{"compound": "β-Ga2O3", "space_group": "C2/m", "system": "F on O's site next to Li on Ga's site, charge 0, spin 1/2, on the Ga site with 4 O at a mean 1.84 Å and the O site with 3 Ga at a mean 1.91 Å, about C1 symmetry, nucleus: O with 3 Ga at 1.85 to 1.99 Å, 2.54 Å from the atom with the most spin", "method": "HSE06", "isotropic ¹⁷O hyperfine coupling a [MHz]": -28.9, "axial ¹⁷O hyperfine coupling b (A∥ = a + 2b) [MHz]": -20.6, "quadrupole coupling eQVzz/h of ¹⁷O [MHz]": 3.68, "field-gradient asymmetry η": 0.09, "net spin on the atom (in its Voronoi cell) [electrons]": 0.116, "net s spin on the atom (in its PAW sphere) [electrons]": 0.004}
{"compound": "diamond (C)", "system": "(N_C–V_C) defect complex, net spin 2 μB at charge -1 and 1 μB at charge -2", "method": "DD-r2SCAN", "remark": "such values missed their lab check", "emission width at 0 K (electron capture at charge -1) [eV]": 0.23, "emission width at 0 K (hole capture at charge -2) [eV]": 0.22}
{"compound": "polar orthorhombic (Pca21) HfO2 with Ti on 6.25% of the cation sites", "system": "(001) film at +1% biaxial strain, one quasi-random Hf30Ti2O64 cell, uniform polarization reversal with oxygen crossing the cation planes, through Pbcm", "method": "HSE06 on r2SCAN+rVV10 geometries", "remark": "not checked against measurements", "switching barrier [meV per formula unit]": 193.3}
{"compound": "α-Al2O3", "space_group": "#167", "system": "(Cl_O–Ga_Al) defect complex, charge -1", "method": "r2SCAN", "remark": "such values missed their lab check", "initial-state O 1s binding-energy shift from the perfect crystal (one atom 2.1 Å from the defect's centre) [eV]": -1.27, "initial-state O 1s binding-energy shift from the perfect crystal (one atom 2.2 Å from the defect's centre) [eV]": -1.45, "initial-state O 1s binding-energy shift from the perfect crystal (mean over 2 atoms 2.4 Å from the defect's centre) [eV]": -1.21, "initial-state O 1s binding-energy shift from the perfect crystal (one atom 2.7 Å from the defect's centre) [eV]": -0.30, "initial-state O 1s binding-energy shift from the perfect crystal (one atom 3.0 Å from the defect's centre) [eV]": -1.35, "initial-state O 1s binding-energy shift from the perfect crystal (mean over 2 atoms 3.6 Å from the defect's centre) [eV]": -0.34}
{"compound": "hydroxylated monoclinic HfO2 (-111) facet with 2.3 terminal OH and 2.3 μ-OH groups per nm²", "system": "Al atom (bonded to 3 N, and to O of the surface) of intact adsorbed Al(NMe2)3, coverage 0.76 per nm²", "method": "r2SCAN on r2SCAN+rVV10 geometries", "Bader charge of Al (ground state) [e]": 2.43, "Bader charge of Al (with the core hole, counting its charge) [e]": 2.75, "adsorbate's gain of Bader electrons with the core hole (which overstates the charge transfer)": 0.24}
{"compound": "4H-SiC", "system": "(Mg_Si–S_C) defect complex, 4H polytype, charge 0, C3v symmetry", "method": "HSE06 at r2SCAN's lattice", "mean distance from Mg to 3 C neighbours (for the defect's Mg) [Å]": 2.026}
{"compound": "amorphous In-Ga oxide (In:Ga = 1:1)", "system": "In atom (bonded to 5 O; 3.76 Å from the defect) at an O vacancy (charge 0; the missing O was bonded to 2 In and 1 Ga; nearest metals Ga at 1.6 Å, In at 2.0 Å, In at 2.3 Å, In at 3.6 Å and In at 3.7 Å)", "method": "r2SCAN", "remark": "such values missed their lab check, which had only other elements; a learned potential made the glass; the sign means little, as η is near 1", "quadrupole coupling C_Q of ¹¹⁵In [MHz]": 147, "field-gradient asymmetry η": 0.90}
{"compound": "amorphous In-Zn mixed oxide with a molar In-to-Zn ratio of 5:1", "system": "In atom (bonded to 4 O; to 5 O without the defect; 2.47 Å from the defect) at an O vacancy (charge +2; the missing O was bonded to 4 In; nearest metals In at 2.0 Å, In at 2.5 Å, In at 2.9 Å, In at 3.0 Å and Zn at 3.2 Å)", "method": "r2SCAN", "remark": "not checked against measurements; a learned potential made the glass; includes a lasting rearrangement of the glass; without the cell's charged background, about 0.2 eV higher per unit of positive charge; with the core hole its sign may differ", "initial-state In 1s binding-energy shift (relative to its element's mean in the defect-free film) [eV]": 0.36, "initial-state In 1s binding-energy shift (relative to the same atom without the defect) [eV]": 0.36}
{"compound": "bare Pd(111)", "system": "F atom (in F5W; bonded to W; F-W 1.87 Å) of the adsorbed product of the step WF6 → WF5* + F*, coverage 0.95 per nm²", "method": "r2SCAN on r2SCAN+rVV10 geometries", "remark": "the product may have lower forms; a charge-transfer final state, so the main line may lie higher", "Bader charge of F (with the core hole, counting its charge) [e]": 0.04, "adsorbate's gain of Bader electrons with the core hole (which overstates the charge transfer)": 0.83}
{"compound": "AlIr", "space_group": "#221", "system": "Pt_Ir center", "method": "RPBE on r2SCAN geometries", "remark": "not checked against measurements", "solution energy (against bulk Pt and bulk Ir) [eV]": 0.42}
{"compound": "amorphous AlN", "system": "reaction Al-N + CH3OH → Al-OCH3 + H-N of one molecule with one Al-N bond, at one 1.87 Å bond picked as typical, with the attacked Al bonded to 4 N, and the leaving N to 3 Al at angles of 110° and 114° to the bond", "method": "PBE0-D3(BJ) on r2SCAN+rVV10 geometries", "remark": "a learned potential made the glass; the molecule splits at another bond first; the attacked bond doesn't fully break", "calculated gap of the cell at Γ (in the product) [eV]": 4.58}
{"compound": "gas-phase dissociative ionization e⁻ + W(CO)5(thf) → W(CO)4(thf) + CO⁺ + 2 e⁻", "system": "thf: tetrahydrofuran", "method": "B2GP-PLYP-D3(BJ)//ωB97X-D3(BJ)", "remark": "not checked against measurements", "thermochemical threshold energy at 0 K [eV]": 15.73}